When H2O2/F⁻-mediated oxidation of the Ge-Ge bond of GeH(GeH3)2-GeH3 (cluster model for Ge) in water (3 further explicit waters, etchant at 1 mol/L, its parts already together, one-step oxidation) is calculated with ωB97M-V/SMD//B3LYP-D4 (remark: this method missed its lab check), the ΔG(separated reactants → reactant complex) at 25 °C is 18.5 kJ/mol, the relative Gibbs energy of the TS referenced to separated reactants (2 Ge-O bonds formed, Ge-Ge bond broken, O-O bond broken, H transferred, 25 °C) is 164.1 kJ/mol and the G_rel of the product complex (25 °C, reference: infinitely separated reactants) is -313.1 kJ/mol. We ran r²SCAN-D4/SMD//B3LYP-D4 on the Si-O bond-breaking step in wet etching of SiO2 (modeled by the Si(OH)2F-OSiH3 cluster) by liquid water (4 further explicit waters, in pure water, associative path) (remark: this method missed its lab check) and found that its ΔG(separated reactants → reactant complex) at 25 °C is 2.2 kJ/mol, its ΔG_TS1 relative to the sum of the isolated reactants (Si–O bond making, T = 25 °C) is 36.1 kJ/mol, its relative free energy ΔG of the adduct IM1 at 25 °C (separated reactants taken as zero) is 24.2 kJ/mol, its Gibbs free energy of the second intermediate (adduct) relative to the separated reactants at 25 °C is 37.8 kJ/mol, its free energy of the third activated complex (H transfer) relative to the sum of the individual reactant free energies at 25 °C is 44.7 kJ/mol and its Int3 adduct free energy vs. free reactants (25 °C) is 42.5 kJ/mol. When the HF-assisted oxidation by H2O2 in water of the Ge-Si bond in a Ge(SiH3)3-SiH3 cluster representing SiGe (3 further explicit waters, etchant at 1 mol/L, its parts already together, multistep oxidation) is calculated with ωB97M-V/SMD//B3LYP-D4 (remark: this method missed its lab check), the ΔG(separated reactants → reactant complex) at 25 °C is 27.4 kJ/mol, the relative Gibbs energy of the intermediate (bond unbroken, 25 °C, separated reactants = 0) is 106.9 kJ/mol, the Gibbs energy of the second transition state relative to the separated reactants (Ge-O forms, Ge-Si breaks, O-O breaks and 2 H transfers, 25 °C) is 118.5 kJ/mol and the G_rel of the product complex (25 °C, reference: infinitely separated reactants) is -386.7 kJ/mol. We ran PBE0-D3(BJ)/SMD//B3LYP-D4 on the acid-assisted hydrolytic rupture of the Si–Br bond in Si(SiH3)3–Br (a cluster mimicking halogen-etched silicon) by the H3O⁺ ion in aqueous media (2 further explicit waters, etchant at 1 mol/L, associative path) (remark: this method missed its lab check; probably too high, as the hydronium must stay beside the bond) and found that its ΔG(separated reactants → reactant complex) at 25 °C is 34.4 kJ/mol, its free energy of the adduct intermediate relative to the isolated reactants at 25 °C is 60.0 kJ/mol and its G_rel of the product complex (25 °C, reference: infinitely separated reactants) is 68.4 kJ/mol. When the aqueous cleavage of the Si-O bond of Si(OH)2-O in the ring Si(OH)2O(SiH2O)3 (a cluster model of SiO2) by two HF (3 further explicit waters, etchant at 1 mol/L, its parts already together, associative path) is calculated with r²SCAN-D4/SMD//B3LYP-D4 (remark: this method missed its lab check), the ΔG(separated reactants → reactant complex) at 25 °C is 18.3 kJ/mol, the ΔG_TS1 relative to the sum of the isolated reactants (Si–F bond making, T = 25 °C) is 50.4 kJ/mol, the relative free energy ΔG of the adduct IM1 at 25 °C (separated reactants taken as zero) is 40.0 kJ/mol, the Gibbs free energy of the second intermediate (adduct) relative to the separated reactants at 25 °C is 17.4 kJ/mol, the ΔG(separated reactants → TS3, 25 °C) for Si–O cleavage coupled with 4 H transfers is 42.6 kJ/mol and the G_rel of the product complex (25 °C, reference: infinitely separated reactants) is 8.1 kJ/mol. We ran ωB97M-V/C-PCM//B3LYP-D4 on the aqueous cleavage of the Si-Si bond of Si(OH)3-Si(SiH3)2GeH3 (a cluster model of SiGe) by water (3 further explicit waters, in pure water, associative path) (remark: this method missed its lab check) and found that its ΔG(separated reactants → reactant complex) at 25 °C is 14.0 kJ/mol, its ΔG_TS1 relative to the sum of the isolated reactants (Si–O bond making, T = 25 °C) is 57.2 kJ/mol, its relative free energy ΔG of the adduct IM1 at 25 °C (separated reactants taken as zero) is 62.3 kJ/mol, its free energy of the Si–Si cleavage transition state TS2 at 25 °C relative to the reactants at infinite separation is 76.6 kJ/mol, its second-intermediate free energy referenced to the free reactants (bond broken, entering group bonded to the centre, 25 °C) is 72.1 kJ/mol and its free energy of the third activated complex (H transfer) relative to the sum of the individual reactant free energies at 25 °C is 94.1 kJ/mol. We ran r²SCAN-D4/SMD//B3LYP-D4 on Hf-O bond breaking in the cluster Hf(OH)3-OTi(OH)3, modelling doped or mixed HfO2, by HF2⁻ in aqueous solution (3 further explicit waters, etchant at 1 mol/L, a path on which the metal first binds the new group) (remark: this method missed its lab check; includes the metal's uptake of water; the metal may hold too few waters; forms with a further bridge, which can be much lower, were left out) and found that its ΔG(separated reactants → reactant complex) at 25 °C is -68.0 kJ/mol, its ΔG‡(TS2) with respect to the separated reactants for Hf–F bond formation at 25 °C is -66.0 kJ/mol and its Gibbs free energy of TS3 (2 H transfers) relative to the separated reactants at 25 °C is -87.8 kJ/mol. When wet H3PO4 etching of the Si–O bond in Si(CH3)2–O of the cyclic organosilicate low-k model Si(CH3)2O(SiH2O), aqueous (3 further explicit waters, etchant at 1 mol/L, associative path) is calculated with ωB97M-V/SMD//B3LYP-D4 (remark: this method missed its lab check), the ΔG(separated reactants → reactant complex) at 25 °C is 28.5 kJ/mol, the ΔG_TS1 relative to the sum of the isolated reactants (Si–O bond making, T = 25 °C) is 32.8 kJ/mol, the relative free energy ΔG of the adduct IM1 at 25 °C (separated reactants taken as zero) is 29.7 kJ/mol, the Gibbs free energy of the second intermediate (adduct) relative to the separated reactants at 25 °C is 47.1 kJ/mol, the relative Gibbs energy of TS3 (Si-O scission, 25 °C, separated reactants = 0) is 53.3 kJ/mol and the G_rel of the product complex (25 °C, reference: infinitely separated reactants) is -84.2 kJ/mol. We ran LC-ωPBE-D3(BJ)/SMD//B3LYP-D4 on the aqueous cleavage of the Ge-Si bond of Ge(SiH3)(OH)2-SiH3 (a cluster model of SiGe) by OH⁻ (1 further explicit water, etchant at 1 mol/L, associative path) (remark: this method missed its lab check; with so few waters the separated reactants lie too high, so the etchant seems too reactive) and found that its ΔG(separated reactants → reactant complex) at 25 °C is -8.3 kJ/mol, its Gibbs free energy difference ΔG at 25 °C of transition state 1 (Ge-O formation accompanied by H transfer) with respect to the sum of the isolated reactants is 14.7 kJ/mol, its relative free energy ΔG of the adduct IM1 at 25 °C (separated reactants taken as zero) is 9.0 kJ/mol, its G(TS2) − G(separated reactants) for the Ge–Si bond-breaking step at 25 °C is 64.1 kJ/mol, its second-intermediate free energy referenced to the free reactants (bond broken, entering group bonded to the centre, 25 °C) is 53.9 kJ/mol and its free energy of the third activated complex (H transfer) relative to the sum of the individual reactant free energies at 25 °C is 60.4 kJ/mol. We ran ωB97M-V/C-PCM//B3LYP-D4 on the wet-etch step in which aqueous HF2⁻ breaks the Al-O bond of the Al2O3 cluster model AlCl2(H2O)-OAl(OH)2(H2O) (3 further explicit waters, etchant at 1 mol/L, a path on which the metal first binds the new group) (remark: this method missed its lab check; includes the metal's uptake of water; the metal may hold too few waters; forms with a further bridge, which can be much lower, were left out) and found that its ΔG(separated reactants → reactant complex) at 25 °C is -59.3 kJ/mol, its Gibbs free energy difference ΔG at 25 °C of transition state 1 (Al-F formation accompanied by H transfer) with respect to the sum of the isolated reactants is -34.3 kJ/mol, its relative Gibbs energy of intermediate 1 (bond intact, new group other than H2O on the metal center, 25 °C, separated reactants = 0) is -92.8 kJ/mol, its ΔG(TS2, Al–F formation + H transfer) vs. separated reactants at 25 °C is -50.7 kJ/mol, its G(INT2) − G(separated reactants) at 25 °C (bond intact, new non-aqua ligand on the metal) is -115.5 kJ/mol and its relative Gibbs energy of TS3 (Al-O scission, 25 °C, separated reactants = 0) is -72.6 kJ/mol. We ran LC-ωPBE-D3(BJ)/SMD//B3LYP-D4 on water-induced Si–Si bond scission in the Si(SiH3)F2-SiH3 cluster model of silicon in aqueous solution (6 further explicit waters, in pure water, associative path) (remark: this method missed its lab check) and found that its ΔG(separated reactants → reactant complex) at 25 °C is 21.9 kJ/mol, its Gibbs free energy difference ΔG at 25 °C of transition state 1 (Si-O formation accompanied by H transfer) with respect to the sum of the isolated reactants is 30.6 kJ/mol, its relative free energy ΔG of the adduct IM1 at 25 °C (separated reactants taken as zero) is 13.1 kJ/mol, its free energy of the Si–Si cleavage transition state TS2 at 25 °C relative to the reactants at infinite separation is 76.4 kJ/mol, its second-intermediate free energy referenced to the free reactants (bond broken, entering group bonded to the centre, 25 °C) is 73.1 kJ/mol and its G_rel of the product complex (25 °C, reference: infinitely separated reactants) is -92.7 kJ/mol. We ran r²SCAN-D4/SMD//B3LYP-D4 on the aqueous cleavage of the Si-H bond of Si(SiH3)(OH)2-H (a cluster model of silicon) by OH⁻ with N(CH3)4⁺ (3 further explicit waters, etchant at 1 mol/L, its parts already together, associative path) (remark: this method missed its lab check) and found that its ΔG(separated reactants → reactant complex) at 25 °C is -22.8 kJ/mol, its free energy of the adduct intermediate relative to the isolated reactants at 25 °C is 3.3 kJ/mol, its relative Gibbs energy of TS2 (Si-H cleavage and H transfer, 25 °C, separated reactants = 0) is 21.9 kJ/mol and its G_rel of the product complex (25 °C, reference: infinitely separated reactants) is -114.5 kJ/mol. We ran PBE0-D3(BJ)/SMD//B3LYP-D4 on HF2⁻-induced Si–Si cleavage of SiH(SiH3)2-SiH3 in water (cluster model for Si) (4 further explicit waters, etchant at 1 mol/L, associative path) (remark: this method missed its lab check) and found that its ΔG(separated reactants → reactant complex) at 25 °C is 25.0 kJ/mol, its G(TS1) − ΣG(isolated reactants) at 25 °C (Si–F bond formation and 2 H transfers) is 71.7 kJ/mol, its free energy of the adduct intermediate relative to the isolated reactants at 25 °C is 64.3 kJ/mol, its Gibbs free energy of TS2 (Si–Si cleavage with 2 H transfers) relative to the separated reactants at 25 °C is 129.0 kJ/mol and its G_rel of the product complex (25 °C, reference: infinitely separated reactants) is -17.0 kJ/mol. When the aqueous cleavage of the Si-H bond of SiH(NH2)2-H (a cluster model of hydrogen-rich nitride or polysilazane) by HF (3 further explicit waters, etchant at 1 mol/L, associative path) is calculated with DLPNO-CCSD(T)/CBS//B3LYP-D4 plus ωB97M-V/SMD solvation (remark: this method missed its lab check), the ΔG(separated reactants → reactant complex) at 25 °C is 12.6 kJ/mol, the ΔG_TS1 relative to the sum of the isolated reactants (Si–F bond making, T = 25 °C) is 24.8 kJ/mol, the relative free energy ΔG of the adduct IM1 at 25 °C (separated reactants taken as zero) is -49.8 kJ/mol, the G_rel of TS2 (Si–O forming, 2 × H transfer, 25 °C, zero at isolated reactants) is 26.8 kJ/mol, the Gibbs free energy of the second intermediate (adduct) relative to the separated reactants at 25 °C is -67.4 kJ/mol and the Gibbs energy of the third transition state relative to the separated reactants, Si-H breaks and H transfer, 25 °C is 22.5 kJ/mol. When the aqueous oxidation of the Si-C bond of SiF3-CH2SiH3 (a cluster model of SiC or SiCO) by H2O2 with F⁻ (3 further explicit waters, etchant at 1 mol/L, its parts already together, multistep oxidation) is calculated with r²SCAN-D4/SMD//B3LYP-D4 (remark: this method missed its lab check), the ΔG(separated reactants → reactant complex) at 25 °C is 24.9 kJ/mol, the relative free energy ΔG of the adduct IM1 at 25 °C (separated reactants taken as zero) is -17.1 kJ/mol, the Gibbs free energy of the second intermediate (adduct) relative to the separated reactants at 25 °C is 37.8 kJ/mol, the Gibbs energy of the third transition state relative to the separated reactants (C-O forms, Si-C breaks and O-O breaks, 25 °C) is 50.0 kJ/mol and the G_rel of the product complex (25 °C, reference: infinitely separated reactants) is -321.9 kJ/mol. When the NbO(OH)2-NHNbO(OH)2 + HF2⁻ reaction in water (Nb–N cleavage, cluster model of an oxidized Nb nitride surface) (3 further explicit waters, etchant at 1 mol/L, a path on which the metal first binds the new group) is calculated with PBE0-D3(BJ)/SMD//B3LYP-D4 (remark: this method missed its lab check; includes the metal's uptake of water; the metal may hold too few waters; forms with a further bridge, which can be much lower, were left out), the ΔG(separated reactants → reactant complex) at 25 °C is -61.6 kJ/mol, the ΔG_TS1 relative to the sum of the isolated reactants (Nb–F bond making, T = 25 °C) is -37.4 kJ/mol, the G(INT2) − G(separated reactants) at 25 °C (bond intact, new non-aqua ligand on the metal) is -102.5 kJ/mol and the G_rel of the product complex (25 °C, reference: infinitely separated reactants) is -149.8 kJ/mol. We ran PBE0-D3(BJ)/SMD//B3LYP-D4 on the Si-N hydrolysis step in acidic wet etching of SiCN (modeled by the SiF3-N(CH3)SiH3 cluster) with aqueous H3O⁺ (3 further explicit waters, etchant at 1 mol/L, associative path) (remark: this method missed its lab check) and found that its ΔG(separated reactants → reactant complex) at 25 °C is 33.0 kJ/mol, its relative free energy ΔG of the adduct IM1 at 25 °C (separated reactants taken as zero) is 58.1 kJ/mol, its relative Gibbs energy of TS2 (hydrogen transfer, 25 °C, separated reactants as zero) is 59.3 kJ/mol, its Gibbs free energy of the second intermediate (adduct) relative to the separated reactants at 25 °C is 21.3 kJ/mol, its Int3 adduct free energy vs. free reactants (25 °C) is 0.7 kJ/mol and its G_rel of the product complex (25 °C, reference: infinitely separated reactants) is -36.3 kJ/mol. We ran ωB97M-V/SMD//B3LYP-D4 on the HF-assisted oxidation by H2O2 in water of the Ge-Si bond in a GeH(SiH3)2-SiH3 cluster representing SiGe (3 further explicit waters, etchant at 1 mol/L, its parts already together, multistep oxidation) (remark: this method missed its lab check) and found that its ΔG(separated reactants → reactant complex) at 25 °C is 25.5 kJ/mol, its relative Gibbs energy of the intermediate (bond unbroken, 25 °C, separated reactants = 0) is 112.6 kJ/mol, its Gibbs energy of the second transition state relative to the separated reactants (Ge-O forms, Ge-Si breaks, O-O breaks and 2 H transfers, 25 °C) is 126.3 kJ/mol and its G_rel of the product complex (25 °C, reference: infinitely separated reactants) is -393.3 kJ/mol. When the aqueous cleavage of the Hf-O bond of Hf(OH)3-OY(OH)2(H2O) (a cluster model of doped or mixed HfO2) by F⁻ (3 further explicit waters, etchant at 1 mol/L, a path on which the metal first binds the new group) is calculated with ωB97M-V/SMD//B3LYP-D4 (remark: this method missed its lab check; includes the metal's uptake of water; the metal may hold too few waters; forms with a further bridge, which can be much lower, were left out), the ΔG(separated reactants → reactant complex) at 25 °C is -87.3 kJ/mol, the ΔG_TS1 relative to the sum of the isolated reactants (Hf–F bond making, T = 25 °C) is -54.7 kJ/mol, the Gibbs free energy of the intermediate (bond intact, new non-water ligand on the metal) relative to the separated reactants at 25 °C is -114.0 kJ/mol, the G(TS2) − G(separated reactants) for the Hf–O bond-breaking step at 25 °C is -61.2 kJ/mol and the G_rel of the product complex (25 °C, reference: infinitely separated reactants) is -88.2 kJ/mol. We ran LC-ωPBE-D3(BJ)/SMD//B3LYP-D4 on the aqueous cleavage of the Si-O bond of Si(CH2SiH3)(OH)2-OSiH3 (a cluster model of a low-k film or a silane's monolayer) by water (helped by H3PO4) (3 further explicit waters, etchant at 1 mol/L, associative path) (remark: this method missed its lab check) and found that its ΔG(separated reactants → reactant complex) at 25 °C is 17.0 kJ/mol, its free energy of the adduct intermediate relative to the isolated reactants at 25 °C is 92.8 kJ/mol and its G_rel of the product complex (25 °C, reference: infinitely separated reactants) is 27.5 kJ/mol. When the aqueous reaction of H2F3⁻ with the borosilicate glass model cluster Si(OH)3-OB(OH)3⁻ to break the Si-O bond (3 further explicit waters, etchant at 1 mol/L, associative path) is calculated with LC-ωPBE-D3(BJ)/SMD//B3LYP-D4 (remark: this method missed its lab check; continuum solvation is poor at so high a charge), the ΔG(separated reactants → reactant complex) at 25 °C is 1.9 kJ/mol, the ΔG_TS1 relative to the sum of the isolated reactants (Si–F bond making, T = 25 °C) is 51.4 kJ/mol, the relative free energy ΔG of the adduct IM1 at 25 °C (separated reactants taken as zero) is 44.0 kJ/mol, the relative Gibbs energy of TS2 (hydrogen transfer, 25 °C, separated reactants as zero) is 40.4 kJ/mol, the Gibbs free energy of the second intermediate (adduct) relative to the separated reactants at 25 °C is 25.7 kJ/mol and the relative Gibbs energy of TS3 (Si-O scission, 25 °C, separated reactants = 0) is 31.2 kJ/mol. When the aqueous cleavage of the Si-Si bond of Si(SiH3)3-SiH3 (a cluster model of silicon) by OH⁻ with N(CH3)4⁺ (3 further explicit waters, etchant at 1 mol/L, its parts already together, associative path) is calculated with LC-ωPBE-D3(BJ)/SMD//B3LYP-D4 (remark: this method missed its lab check), the ΔG(separated reactants → reactant complex) at 25 °C is 28.3 kJ/mol, the ΔG_TS1 relative to the sum of the isolated reactants (Si–O bond making, T = 25 °C) is 58.2 kJ/mol, the relative free energy ΔG of the adduct IM1 at 25 °C (separated reactants taken as zero) is 53.1 kJ/mol, the free energy of the Si–Si cleavage transition state TS2 at 25 °C relative to the reactants at infinite separation is 77.9 kJ/mol, the second-intermediate free energy referenced to the free reactants (bond broken, entering group bonded to the centre, 25 °C) is 65.3 kJ/mol and the free energy of the third activated complex (H transfer) relative to the sum of the individual reactant free energies at 25 °C is 64.0 kJ/mol. We ran ωB97M-V/SMD//B3LYP-D4 on the wet-etch step in which aqueous HF2⁻ breaks the Ge-O bond of the GeO2 cluster model Ge(OH)3-OGe(OH)3 (4 further explicit waters, etchant at 1 mol/L, associative path) (remark: this method missed its lab check) and found that its ΔG(separated reactants → reactant complex) at 25 °C is 8.0 kJ/mol, its ΔG_TS1 relative to the sum of the isolated reactants (Ge–F bond making, T = 25 °C) is 23.1 kJ/mol, its relative free energy ΔG of the adduct IM1 at 25 °C (separated reactants taken as zero) is 3.1 kJ/mol, its Gibbs free energy of the second intermediate (adduct) relative to the separated reactants at 25 °C is 7.0 kJ/mol, its relative Gibbs energy of TS3 (Ge-O scission, 25 °C, separated reactants = 0) is 16.1 kJ/mol and its G_rel of the product complex (25 °C, reference: infinitely separated reactants) is -24.9 kJ/mol. When the breaking of the Si-N bond in a cluster model of SiBN, SiF3-NHBH2, by HF with H3O⁺ participation in the aqueous phase (3 further explicit waters, etchant at 1 mol/L, its parts already together, associative path) is calculated with r²SCAN-D4/SMD//B3LYP-D4 (remark: this method missed its lab check), the ΔG(separated reactants → reactant complex) at 25 °C is 27.0 kJ/mol, the Gibbs free energy difference ΔG at 25 °C of transition state 1 (Si-F formation accompanied by H transfer) with respect to the sum of the isolated reactants is 37.4 kJ/mol, the relative free energy ΔG of the adduct IM1 at 25 °C (separated reactants taken as zero) is 33.5 kJ/mol, the relative Gibbs energy of TS2 (hydrogen transfer, 25 °C, separated reactants as zero) is 53.4 kJ/mol, the Gibbs free energy of the second intermediate (adduct) relative to the separated reactants at 25 °C is 15.4 kJ/mol and the G_rel of the product complex (25 °C, reference: infinitely separated reactants) is -24.1 kJ/mol.